DFT results

near-interface C_O plus H in an a-SiO2/a-InGaZnO4 stack, 2.5 Å deep in a-InGaZnO4, measured from interface 2 by r²SCAN (remark: one site in one model; includes a wider rearrangement of the stack; an unsure charge correction; the passivant doesn't stay bonded at the defect; its depth differs with its charge; not checked against measurements) -> binding energy versus interstitial H 6.0 Å into amorphous InGaZnO4, positive if bound, n-type limit with EF at the a-InGaZnO4 CBM -0.42 eV